gas-phase reaction CFCl3 → CCl3 + F by PBE0-D3(BJ) → C-F distance to the leaving ligand in the reactant 1.334 Å, total Wiberg-Mayer bond order to the leaving ligand 0.91, relaxed force constant of the bond that breaks 527 N/m, Bader charge on the leaving ligand in the reactant -0.64 e, electronic dissociation energy to unrelaxed fragments 455 kJ/mol
gas-phase reaction CHF3 → CHF2 + F by PBE0-D3(BJ) → C-F distance to the leaving ligand in the reactant 1.332 Å, total Wiberg-Mayer bond order to the leaving ligand 0.91, relaxed force constant of the bond that breaks 573 N/m, Bader charge on the leaving ligand in the reactant -0.66 e, electronic dissociation energy to unrelaxed fragments 532 kJ/mol
the gas-phase reaction CF3 → CF2 + F by PBE0-D3(BJ) → C-F distance to the leaving ligand in the reactant 1.313 Å, total Wiberg-Mayer bond order to the leaving ligand 1.00, relaxed force constant of the bond that breaks 632 N/m, Bader charge on the leaving ligand in the reactant -0.65 e, electronic dissociation energy to unrelaxed fragments 398 kJ/mol